Relaxed structures from a DFT study of perovskite BaZrO3 with 2 Nd for Ba and 1 Ba vacancy in 8 formula units; lowest arrangement found, stress-free

They can include metastable forms, forms that only their symmetry keeps from distorting, and reference structures, such as a clean host or a free molecule. Many lattices were held, and may come from another functional. Learned potentials proposed many of the starting structures, and made any amorphous part.

A crystal, started in the perovskite structure (Ba5Nd2Zr8O24), loosely relaxed in PBEsol with the lattice free:
{"group": "Pmmm", "cell": {"a": 8.229, "b": 8.231, "c": 8.319}, "sites": [["Ba", "1a", 0, 0, 0], ["Ba", "1b", 0.5, 0, 0], ["Ba", "1d", 0.5, 0, 0.5], ["Ba", "1f", 0.5, 0.5, 0], ["Ba", "1g", 0, 0.5, 0.5], ["Nd", "1e", 0, 0.5, 0], ["Nd", "1h", 0.5, 0.5, 0.5], ["O", "4u", 0, 0.3036, 0.242], ["O", "4v", 0.5, 0.2294, 0.2282], ["O", "4w", 0.2358, 0, 0.2223], ["O", "4x", 0.296, 0.5, 0.2818], ["O", "4y", 0.2288, 0.2939, 0], ["O", "4z", 0.2801, 0.2504, 0.5], ["Zr", "8A", 0.2491, 0.2508, 0.2521]]}

A crystal, started in the perovskite structure (Ba5Nd2Zr8O24), loosely relaxed in PBEsol with the lattice free:
{"group": "Pm", "cell": {"a": 8.267, "b": 8.233, "c": 8.283, "beta": 90.0}, "sites": [["Ba", "1a", 0.0026, 0, 0.506], ["Ba", "1a", 0.5017, 0, 0.9944], ["Ba", "1b", 0.0005, 0.5, 0.9958], ["Ba", "1b", 0.4977, 0.5, 0.4955], ["Ba", "1b", 0.5, 0.5, 0.0036], ["Nd", "1a", 0.0252, 0, 0.981], ["Nd", "1b", 0.9791, 0.5, 0.4666], ["O", "1a", 0.1951, 0, 0.253], ["O", "1a", 0.2634, 0, 0.7434], ["O", "1a", 0.7504, 0, 0.7897], ["O", "1a", 0.8069, 0, 0.2021], ["O", "1b", 0.2351, 0.5, 0.7821], ["O", "1b", 0.2744, 0.5, 0.2288], ["O", "1b", 0.7371, 0.5, 0.2838], ["O", "1b", 0.8051, 0.5, 0.713], ["O", "2c", 0.0045, 0.2105, 0.7805], ["O", "2c", 0.2137, 0.2912, 0.5025], ["O", "2c", 0.2434, 0.2171, 0.0031], ["O", "2c", 0.5004, 0.2344, 0.2514], ["O", "2c", 0.5046, 0.2783, 0.7511], ["O", "2c", 0.7456, 0.2829, 0.0003], ["O", "2c", 0.7858, 0.2437, 0.4996], ["O", "2c", 0.9996, 0.2967, 0.2499], ["Zr", "2c", 0.2502, 0.2474, 0.2531], ["Zr", "2c", 0.2545, 0.2506, 0.745], ["Zr", "2c", 0.7501, 0.2439, 0.2475], ["Zr", "2c", 0.7537, 0.2482, 0.7471]]}

A crystal, started in the perovskite structure (Ba5Nd2Zr8O24), loosely relaxed in PBEsol with the lattice free:
{"group": "Pmm2", "cell": {"a": 8.235, "b": 8.321, "c": 8.235}, "sites": [["Ba", "1a", 0, 0, 0.9985], ["Ba", "1c", 0.5, 0, 0.0054], ["Ba", "1c", 0.5, 0, 0.4974], ["Ba", "1d", 0.5, 0.5, 0.0083], ["Ba", "1d", 0.5, 0.5, 0.5114], ["Nd", "1b", 0, 0.5, 0.0221], ["Nd", "1b", 0, 0.5, 0.556], ["O", "2e", 0.2352, 0, 0.7388], ["O", "2e", 0.2635, 0, 0.262], ["O", "2f", 0.2255, 0.5, 0.2065], ["O", "2f", 0.2701, 0.5, 0.7673], ["O", "2g", 0, 0.2539, 0.1943], ["O", "2g", 0, 0.3064, 0.7829], ["O", "2h", 0.5, 0.2355, 0.7171], ["O", "2h", 0.5, 0.267, 0.2741], ["O", "4i", 0.2132, 0.2996, 0.4994], ["O", "4i", 0.2721, 0.2353, 0.9982], ["Zr", "4i", 0.2431, 0.2498, 0.2563], ["Zr", "4i", 0.249, 0.2478, 0.7516]]}

A crystal, started in the perovskite structure (Ba5Nd2Zr8O24), relaxed in PBEsol with the lattice free:
{"group": "Pmm2", "cell": {"a": 8.262, "b": 8.277, "c": 8.263}, "sites": [["Ba", "1b", 0, 0.5, 0.4976], ["Ba", "1b", 0, 0.5, 0.9866], ["Ba", "1c", 0.5, 0, 0.0106], ["Ba", "1c", 0.5, 0, 0.4971], ["Ba", "1d", 0.5, 0.5, 0.4851], ["Nd", "1a", 0, 0, 0.4735], ["Nd", "1a", 0, 0, 0.9357], ["O", "2e", 0.1944, 0, 0.714], ["O", "2e", 0.2459, 0, 0.2941], ["O", "2f", 0.2217, 0.5, 0.2367], ["O", "2f", 0.2596, 0.5, 0.7664], ["O", "2g", 0, 0.2267, 0.2944], ["O", "2g", 0, 0.2665, 0.7484], ["O", "2h", 0.5, 0.2033, 0.7627], ["O", "2h", 0.5, 0.2431, 0.2449], ["O", "4i", 0.2145, 0.2007, 0.0008], ["O", "4i", 0.2647, 0.2699, 0.5022], ["Zr", "4i", 0.2488, 0.2499, 0.2447], ["Zr", "4i", 0.2549, 0.2536, 0.7482]]}

A crystal, started in the perovskite structure (Ba5Nd2Zr8O24), relaxed in r2SCAN+rVV10 with the lattice free:
{"group": "Pmm2", "cell": {"a": 8.291, "b": 8.307, "c": 8.283}, "sites": [["Ba", "1a", 0, 0, 0.4881], ["Ba", "1b", 0, 0.5, 0.0103], ["Ba", "1b", 0, 0.5, 0.4975], ["Ba", "1c", 0.5, 0, 0.4985], ["Ba", "1c", 0.5, 0, 0.9888], ["Nd", "1d", 0.5, 0.5, 0.4748], ["Nd", "1d", 0.5, 0.5, 0.9408], ["O", "2e", 0.2402, 0, 0.7647], ["O", "2e", 0.2773, 0, 0.2377], ["O", "2f", 0.2535, 0.5, 0.2908], ["O", "2f", 0.3038, 0.5, 0.7171], ["O", "2g", 0, 0.2561, 0.2446], ["O", "2g", 0, 0.2939, 0.7613], ["O", "2h", 0.5, 0.2342, 0.7468], ["O", "2h", 0.5, 0.2742, 0.2906], ["O", "4i", 0.2371, 0.2325, 0.5021], ["O", "4i", 0.2855, 0.2974, 0.0007], ["Zr", "4i", 0.2455, 0.2464, 0.7489], ["Zr", "4i", 0.2507, 0.2498, 0.2451]]}

A crystal, started in the perovskite structure (Ba5Nd2Zr8O24), relaxed in LDA with the lattice free:
{"group": "Pmm2", "cell": {"a": 8.202, "b": 8.215, "c": 8.201}, "sites": [["Ba", "1a", 0, 0, 0.485], ["Ba", "1b", 0, 0.5, 0.012], ["Ba", "1b", 0, 0.5, 0.4969], ["Ba", "1c", 0.5, 0, 0.4981], ["Ba", "1c", 0.5, 0, 0.9862], ["Nd", "1d", 0.5, 0.5, 0.4749], ["Nd", "1d", 0.5, 0.5, 0.9364], ["O", "2e", 0.2406, 0, 0.7659], ["O", "2e", 0.2801, 0, 0.2366], ["O", "2f", 0.2535, 0.5, 0.2941], ["O", "2f", 0.3063, 0.5, 0.713], ["O", "2g", 0, 0.2564, 0.2457], ["O", "2g", 0, 0.2987, 0.7628], ["O", "2h", 0.5, 0.2338, 0.7485], ["O", "2h", 0.5, 0.2738, 0.2948], ["O", "4i", 0.2352, 0.23, 0.5019], ["O", "4i", 0.2856, 0.3002, 0.0004], ["Zr", "4i", 0.2449, 0.2469, 0.7484], ["Zr", "4i", 0.2514, 0.25, 0.2446]]}
